Simulation summary

Within r²SCAN+SOC, the (110) surface of BaPdGe (P213) (14.3 Å film) is found to have a surface formation energy of 0.8 J m⁻². Within MS-B86bl, the (10-10) surface of Nb4V2Mo3 (P-3m1) (7.8 Å film) (remark: doubtful: it includes the strain energy of another functional's geometry) is found to have a surface formation energy of 2.8 J m⁻². The (10-10) surface of ScCo2 (P63/mmc) (12.4 Å film) was studied in SevenNet-l3i5 (machine-learned potential), where its surface formation energy equals 1.6 J m⁻². Within r2SCAN meta-GGA, a (010)-oriented Bi1 Fe1 O6 Pb2 surface (C2/m) (11.3 Å thick film) (remark: not the ground state) is found to have a surface formation energy of 0.5 J m⁻².